Crystal  System  Theory  Remark  Stable charge state q for EF anywhere in the In₀.₅Ga₀.₅As band gap [e]
oxygen vacancy with an added hydrogen atom near the interface of Al₂O₃ deposited on cation-terminated In₀.₅Ga₀.₅As(001)  0.1 Å deep in In₀.₅Ga₀.₅As, from interface 1 at its cation-terminated top (001) face bordering Al₂O₃  hybrid DFT (HSE06)  one site in one model; shallow levels aren't counted; the passivant doesn't stay bonded at the defect  1